Calculated properties

With r²SCAN, we obtain for CuIr<sub>2</sub>Te<sub>4</sub> in Fd-3m, No. 227 a volume of 24 Å³ per atom.
Calculations on F<sub>8</sub>Sc<sub>2</sub>Sr in C2/m, No. 12 with a fit to the RPA's screening (on r²SCAN's bands) yield an inverse range of the screening of 1.51 Å⁻¹.
Calculations on As<sub>8</sub>Se<sub>3</sub> in R-3m, No. 166 with r²SCAN+D4 yield a width of the hyperbolic range of photon energy of 0.00 eV, a chroma C* of 3, a lightness L* of 80, a redness a* of -1, a yellowness b* of -3 and a share of sunlight that a flat surface absorbs of 47 %.
With strained cells' levels (r²SCAN, without spin-orbit coupling), we obtain for Rb<sub>2</sub>S<sub>3</sub>Sn<sub>2</sub> in I2<sub>1</sub>3, No. 199 a holes' deformation potential of 1.5 eV.
With r²SCANh, we obtain for Mg2CdSe3 in Cc a calculated least direct gap of 3.02 eV, a calculated band gap with spin-orbit coupling of 2.90 eV, a density of 4.08 g/cm³ and an energy above competing phases of 4 meV/atom.
Calculations on Hf<sub>5</sub>Sn<sub>2</sub> in Cmcm, No. 63 with r²SCAN yield a bulk modulus of 112 GPa.
Calculations on SSbSc<sub>2</sub> in P6<sub>3</sub>/mmc, No. 194 (spin-orbit: if heavy) with the Boltzmann equation for a metal (on r²SCAN's electron-phonon coupling, with PBEsol's spin-orbit correction) yield a phonon-limited resistivity at 300 K of 42.39 μΩ cm, a phonon-limited resistivity at 300 K along the best direction in r2SCAN, with any correction for spin-orbit coupling of 30.45 μΩ cm, a ratio of the highest to the lowest resistivity by direction in r2SCAN, with any correction for spin-orbit coupling of 6.45, a mean free path of electrons at 300 K in r2SCAN, with any correction for spin-orbit coupling of 4.3 nm, a Drude lifetime of the electrons at 300 K in r2SCAN, with any correction for spin-orbit coupling of 10.2 fs and a resistivity at 300 K of a square wire 8 nm wide in r2SCAN, with any correction for spin-orbit coupling of 41.4 μΩ cm.
Calculations on MgO<sub>6</sub>Pb<sub>2</sub>U in P2<sub>1</sub>/c, No. 14 with r²SCAN yield a density of 9.09 g/cm³, an energy above competing phases of 40 meV/atom and a cohesive energy of 5.40 eV/atom.
Calculations on the CrNaP<sub>2</sub>S<sub>6</sub>(10-1) surface in P2<sub>1</sub>/c, No. 14 with r²SCAN yield a surface energy of 0.1 J/m².
Calculations on AlCoFe<sub>2</sub> in F-43m, No. 216 with r²SCAN yield a net magnetic moment of 1.5 μB per atom.
Calculations on O<sub>6</sub>PbTi<sub>2</sub> in P-31m, No. 162 with HSE06 yield a calculated least direct gap of 2.97 eV, a density of 6.53 g/cm³ and an energy above competing phases of 39 meV/atom.
Calculations on the FeSi-type GeRu(201) surface with PBEsol yield a surface energy of 2.0 J/m².
Calculations on orthorhombic CoO<sub>3</sub>Y with HSE06 yield a calculated least direct gap of 3.20 eV.
With r²SCAN, we obtain for CdZn3S4 in I-42m a density of 4.34 g/cm³, an energy above competing phases of 11 meV/atom and a cohesive energy of 3.09 eV/atom.
Calculations on LiGeSbSe3 in P1 with r²SCAN+rVV10 yield a shear modulus of 22 GPa and a Young's modulus of 54 GPa.
Calculations on the Cd<sub>2</sub>Se<sub>3</sub>Zn(100) surface in Imm2, No. 44 with r²SCAN+rVV10 yield an ionization potential of 5.9 eV.
Calculations on BeSiAsP in Cc with HSE06, with r²SCAN's spin-orbit correction yield a calculated band gap in the photodiode of 1.66 eV.
Calculations on BaCuP in P6<sub>3</sub>/mmc, No. 194 with r²SCAN yield a formation energy of -0.9 eV per atom.
With r²SCAN, we obtain for AsLa<sub>2</sub>Sn in Cmcm, No. 63 a shear modulus of 34 GPa and a Young's modulus of 86 GPa.
With r²SCAN, we obtain for Y3Ag in Pnma a density of 5.34 g/cm³, an energy above competing phases of 33 meV/atom, a cohesive energy of 3.94 eV/atom and a states at Fermi level of 0.64 per eV per atom.
With r²SCAN, we obtain for defect chalcopyrite CdGa<sub>2</sub>Te<sub>4</sub> in I-4, No. 82 a net magnetic moment of 0.0 μB per atom.
Calculations on Ti5Mn7 in P-3m1 (no spin) with r²SCAN yield a formation energy of 0.0 eV per atom.
With r²SCAN, we obtain for Ga<sub>8</sub>P<sub>7</sub>Sb in F-43m, No. 216 a lattice thermal conductivity in its best direction at 300 K by the Boltzmann equation in r2SCAN of 37.01 W/(m K).
Calculations on Ba3Ga2Al3 in P63/mmc with r²SCAN with the coupling to phonons yield a Sommerfeld coefficient γ in r2SCAN of 14.84 mJ/(mol K²).